* Se-substituted polar orthorhombic HfO₂ (Pca2_1) with Se on 1.56% of the anion sites, polar–spacer layer exchange pathway, uniform ferroelectric switching in a Hf₃₂O₆₃Se supercell at zero stress: DFT (PBEsol) (remark: not checked against measurements) switching barrier 75.7 meV per formula unit, energy of the reversed state relative to the start, with the dopants left in place 25.5 meV per formula unit, spontaneous polarization (half the charge switched along c) 52.8 μC/cm²
* SiO₂(101) (α-cristobalite, 4.9 single silanols/nm²), band of the Hf-O stretch of OH bonded to Hf (mixed with the bend of OH bonded to Hf; the 3rd highest in wavenumber of 3 such; 2 modes per cell) at the reacting site before the step Hf-O-H* + InMe3 → Hf-O-InMe2* + CH4 (earlier: HfCl4 binds at O-H and loses Cl as HCl, then H2O replaces the grafted group's Cl with OH, releasing HCl (three times)), cell area 1.6 nm²: rev-vdW-DF2 mean length of the stretching bonds 2.028 Å